DFT results

When an O vacancy near the interface of SiO2 on Si0.75Ge0.25(001) strained to Si (5.7 Å into the amorphous SiO2 from interface 1, total charge 0, reaction: Si-Si + H2O → Si-OH + H-Si) is calculated with r2SCAN+rVV10 + transition-state theory with a kT/h prefactor (remark: one path at one site in one model; not checked against measurements), the log10 of the zero-point-corrected forward rate per second (at 125 °C) is -4.1, the log10 of the zero-point-corrected forward rate per second (at 400 °C) is 3.1, the log10 of the zero-point-corrected reverse rate per second (at 125 °C) is -26.4 and the log10 of the zero-point-corrected reverse rate per second (at 400 °C) is -10.1.

When a Si dangling bond with two C back-bonds and one N back-bond near the nitridated SiO₂/4H-SiC(112̄0) interface (0.6 Å into the 4H-SiC from interface 1, total charge 0, reaction: Si-F + H2O → Si-OH + HF) is calculated with HSE06 + transition-state theory with a kT/h prefactor (remark: one path at one site in one model; an end point may not be fully relaxed; more than one step, with one saddle converged; the path dips below its start; the reactants have a lower arrangement; not checked against measurements), the log10 of the zero-point-corrected forward rate per second (at 125 °C) is -0.1 and the log10 of the zero-point-corrected forward rate per second (at 400 °C) is 5.4.

We ran HSE06 + transition-state theory with a kT/h prefactor on a regular Hf-O bond near the interface of HfO2/nitrided SiO2 on Si(001) (1.1 Å into the amorphous SiO2 from interface 2, the first interface of SiO2 with HfO2, total charge 0, reaction: Hf-O + H2 → Hf-H + H-O) (remark: one path at one site in one model; the bonds that change differ from those named; an end point may not be fully relaxed; not checked against measurements) and found that its log10 of the zero-point-corrected forward rate per second (at 125 °C) is -18.8, its log10 of the zero-point-corrected forward rate per second (at 400 °C) is -5.6, its log10 of the zero-point-corrected reverse rate per second (at 125 °C) is 3.8 and its log10 of the zero-point-corrected reverse rate per second (at 400 °C) is 7.7.

When a threefold-coordinated N with a dangling bond (bonded to two Si and one Al) near Si3N4/Al0.25Ga0.75N interfaces on polar Al0.25Ga0.75N faces (1.2 Å into the amorphous Si3N4 from interface 1, the metal face, (0001), of Al0.25Ga0.75N against Si3N4, total charge 0, reaction: N-H + H′2 → N-H′ + HH′) is calculated with r2SCAN + transition-state theory with a kT/h prefactor (remark: one path at one site in one model; an end point may not be fully relaxed; more than one step, with one saddle converged; not checked against measurements), the log10 of the zero-point-corrected forward rate per second (at 125 °C) is -0.7 and the log10 of the zero-point-corrected forward rate per second (at 400 °C) is 5.1.

We ran HSE06 + transition-state theory with a kT/h prefactor on a Si dangling bond (backed by three Si, a centre of the Pb family) near the interface of SiO2 layer on Si(110) (0.8 Å into the Si from interface 2, total charge 0, reaction: Si• + H2 → Si-H + H) (remark: one path at one site in one model; the released atom ends up bonded, not free; this method missed its lab check) and found that its log10 of the zero-point-corrected forward rate per second (at 125 °C) is 1.4, its log10 of the zero-point-corrected forward rate per second (at 400 °C) is 6.3, its log10 of the zero-point-corrected reverse rate per second (at 125 °C) is 10.2 and its log10 of the zero-point-corrected reverse rate per second (at 400 °C) is 11.5.

We ran HSE06 + transition-state theory with a kT/h prefactor on a regular Si–O bond near the a-SiO2/a-InGaZnO4 interface (model 2) (2.1 Å into the amorphous SiO2 from interface 1, total charge 0, reaction: Si-O + HF → Si-F + H-O) (remark: one path at one site in one model; may include a change elsewhere in the stack; not checked against measurements) and found that its log10 of the zero-point-corrected forward rate per second (at 125 °C) is -10.5, its log10 of the zero-point-corrected forward rate per second (at 400 °C) is -0.7, its log10 of the zero-point-corrected reverse rate per second (at 125 °C) is 3.7 and its log10 of the zero-point-corrected reverse rate per second (at 400 °C) is 7.7.

We ran r2SCAN+rVV10 + transition-state theory with a kT/h prefactor on GeO2/Ge(001) interface with a nearby oxygen vacancy (0.6 Å into the amorphous GeO2 from interface 1, total charge 0, reaction: Ge-Ge + H2 → Ge-H + H-Ge) (remark: one path at one site in one model; the bonds that change differ from those named; may include a change elsewhere in the stack; not checked against measurements) and found that its log10 of the zero-point-corrected forward rate per second (at 125 °C) is 0.2, its log10 of the zero-point-corrected forward rate per second (at 400 °C) is 5.6, its log10 of the zero-point-corrected reverse rate per second (at 125 °C) is -8.1 and its log10 of the zero-point-corrected reverse rate per second (at 400 °C) is 0.7.

When an O vacancy near the interface of amorphous HfO2 on single-layer WS2 (3.2 Å into the amorphous HfO2 from interface 1, total charge +1, reaction: H in the O vacancy → the vacancy + H on a nearby anion) is calculated with r2SCAN+rVV10 + transition-state theory with a kT/h prefactor (remark: one path at one site in one model; not checked against measurements), the log10 of the zero-point-corrected forward rate per second (at 125 °C) is -17.7 and the log10 of the zero-point-corrected forward rate per second (at 400 °C) is -4.9.

We ran r2SCAN + transition-state theory with a kT/h prefactor on an unsaturated bond on a Ga atom bonded to three N atoms, close to the interface of SiO2 on the polar faces of GaN (0.7 Å into the GaN from interface 1, the Ga face, (0001), of GaN against SiO2, total charge 0, reaction: Ga• + H2O → Ga-OH + H) (remark: one path at one site in one model; the released atom ends up bonded, not free; more than one step, with one saddle converged; not checked against measurements) and found that its log10 of the zero-point-corrected forward rate per second (at 125 °C) is -6.2 and its log10 of the zero-point-corrected forward rate per second (at 400 °C) is 1.8.

We ran HSE06 + transition-state theory with a kT/h prefactor on a Ga dangling bond (two As and one O neighbours) near the interface of Al2O3 on Ga-terminated GaAs(001) (0.8 Å into the GaAs from interface 1, the upper cation-terminated (001) face of GaAs against Al2O3, total charge +1, reaction: Ga-H + H in a bond of the channel → bare Ga + H2) (remark: one path at one site in one model; the bonds that change differ from those named; the reactants have a lower arrangement; not checked against measurements) and found that its log10 of the zero-point-corrected forward rate per second (at 125 °C) is 2.1 and its log10 of the zero-point-corrected forward rate per second (at 400 °C) is 6.8.

When oxygen vacancy (V_O) close to the interface between amorphous Al2O3 and amorphous InGa3Zn2O8 (6.7 Å into the amorphous InGa3Zn2O8 from interface 2, total charge +1, reaction: H in the O vacancy → the vacancy + H on a nearby anion) is calculated with HSE06 + transition-state theory with a kT/h prefactor (remark: one path at one site in one model; more than one step, with one saddle converged; not checked against measurements), the log10 of the zero-point-corrected forward rate per second (at 125 °C) is -3.5 and the log10 of the zero-point-corrected forward rate per second (at 400 °C) is 3.4.

We ran HISS + transition-state theory with a kT/h prefactor on regular In–O bond near the interface between amorphous In3GaZn2O8 and amorphous Al2O3 on top of it (1.7 Å into the amorphous In3GaZn2O8 from interface 1, total charge 0, reaction: among the atoms of In-O + HF, a step that breaks In-O, Zn-O, O-Al and O-H and forms Ga-F, In-O, In-O and O-H) (remark: one path at one site in one model; a more direct path may be much lower; not checked against measurements) and found that its log10 of the zero-point-corrected forward rate per second (at 125 °C) is 6.2, its log10 of the zero-point-corrected forward rate per second (at 400 °C) is 9.2, its log10 of the zero-point-corrected reverse rate per second (at 125 °C) is -6.3 and its log10 of the zero-point-corrected reverse rate per second (at 400 °C) is 1.8.

When a Si dangling bond with two Ge back bonds and one Si back bond near the interface between a HfO2/SiO2 stack and Si0.75Ge0.25(001) strained to the Si lattice constant (0.6 Å into the Si0.75Ge0.25 from interface 4, the lower (001) face of Si0.75Ge0.25 against SiO2, total charge 0, reaction: Si-H + NH3 → Si-NH2 + H2) is calculated with RPBE + transition-state theory with a kT/h prefactor (remark: one path at one site in one model; the bonds that change differ from those named; an end point may not be fully relaxed; more than one step, with one saddle converged; not checked against measurements), the log10 of the zero-point-corrected forward rate per second (at 125 °C) is 2.8 and the log10 of the zero-point-corrected forward rate per second (at 400 °C) is 7.2.

We ran RPBE + transition-state theory with a kT/h prefactor on an AsGaIn≡As• centre near the interface of Al2O3 on As-terminated In0.5Ga0.5As(001) (1.3 Å into the In0.5Ga0.5As from interface 1, the upper As-terminated (001) face of In0.5Ga0.5As against Al2O3, total charge 0, reaction: As-H + H′2 → As-H′ + HH′) (remark: one path at one site in one model; not checked against measurements) and found that its log10 of the zero-point-corrected forward rate per second (at 125 °C) is -11.7, its log10 of the zero-point-corrected forward rate per second (at 400 °C) is -1.4, its log10 of the zero-point-corrected reverse rate per second (at 125 °C) is -6.2 and its log10 of the zero-point-corrected reverse rate per second (at 400 °C) is 1.9.

When Si DB with N_2O backbonding near the Si4O5N2/Si(001) interface (1.9 Å into the amorphous Si4O5N2 from interface 1, total charge 0, reaction: Si-H + H′2 → Si-H′ + HH′) is calculated with r2SCAN + transition-state theory with a kT/h prefactor (remark: one path at one site in one model; not checked against measurements), the log10 of the zero-point-corrected forward rate per second (at 125 °C) is -22.4, the log10 of the zero-point-corrected forward rate per second (at 400 °C) is -7.8, the log10 of the zero-point-corrected reverse rate per second (at 125 °C) is -22.9 and the log10 of the zero-point-corrected reverse rate per second (at 400 °C) is -8.0.

We ran HSE06 + transition-state theory with a kT/h prefactor on a near-interface N-Si2 dangling bond in the Si3N4/Si(001) system (1.6 Å into the amorphous Si3N4 from interface 2, total charge 0, reaction: N• + H2 → N-H + H) (remark: one path at one site in one model; the bonds that change differ from those named; the released atom ends up bonded, not free; a carrier stays in the bands, so the reacting atoms have another charge; not checked against measurements) and found that its log10 of the zero-point-corrected forward rate per second (at 125 °C) is 10.1, its log10 of the zero-point-corrected forward rate per second (at 400 °C) is 11.5, its log10 of the zero-point-corrected reverse rate per second (at 125 °C) is 7.4 and its log10 of the zero-point-corrected reverse rate per second (at 400 °C) is 9.9.

When a Ga DB backed by three N atoms near the GaN(0001)/Al2SiO5 interface (0.9 Å into the GaN from interface 1, the Ga face, (0001), of GaN against Al2SiO5, total charge 0, reaction: Ga• + H2 → Ga-H + H) is calculated with r2SCAN+rVV10 + transition-state theory with a kT/h prefactor (remark: one path at one site in one model; the released atom ends up bonded, not free; not checked against measurements), the log10 of the zero-point-corrected forward rate per second (at 125 °C) is 7.4 and the log10 of the zero-point-corrected forward rate per second (at 400 °C) is 9.9.

We ran RPBE + transition-state theory with a kT/h prefactor on an unsaturated bond on a Si atom bonded to three N atoms, close to the interface of Si3N4 on the polar faces of GaN (1.0 Å into the amorphous Si3N4 from interface 2, the N face, (000-1), of GaN against Si3N4, total charge 0, reaction: Si-H + H′2 → Si-H′ + HH′) (remark: one path at one site in one model; not checked against measurements) and found that its log10 of the zero-point-corrected forward rate per second (at 125 °C) is -7.0, its log10 of the zero-point-corrected forward rate per second (at 400 °C) is 1.4, its log10 of the zero-point-corrected reverse rate per second (at 125 °C) is -16.5 and its log10 of the zero-point-corrected reverse rate per second (at 400 °C) is -4.3.

We ran r2SCAN + transition-state theory with a kT/h prefactor on regular Ga–O bond near the interface between amorphous InGa3Zn2O8 and amorphous HfO2 on top of it (2.2 Å into the amorphous InGa3Zn2O8 from interface 1, total charge 0, reaction: Ga-O + H2 → Ga-H + H-O) (remark: one path at one site in one model; the bonds that change differ from those named; not checked against measurements) and found that its log10 of the zero-point-corrected forward rate per second (at 125 °C) is -4.1, its log10 of the zero-point-corrected forward rate per second (at 400 °C) is 3.1, its log10 of the zero-point-corrected reverse rate per second (at 125 °C) is -2.8 and its log10 of the zero-point-corrected reverse rate per second (at 400 °C) is 3.8.

We ran r2SCAN+rVV10 + transition-state theory with a kT/h prefactor on regular In–O bond near the interface between amorphous In2O3 and amorphous HfO2 on top of it (1.1 Å into the amorphous In2O3 from interface 2, total charge 0, reaction: In-O + H2 → In-H + H-O) (remark: one path at one site in one model; an end point may not be fully relaxed; not checked against measurements) and found that its log10 of the zero-point-corrected forward rate per second (at 125 °C) is 10.3, its log10 of the zero-point-corrected forward rate per second (at 400 °C) is 11.6, its log10 of the zero-point-corrected reverse rate per second (at 125 °C) is 6.3 and its log10 of the zero-point-corrected reverse rate per second (at 400 °C) is 9.2.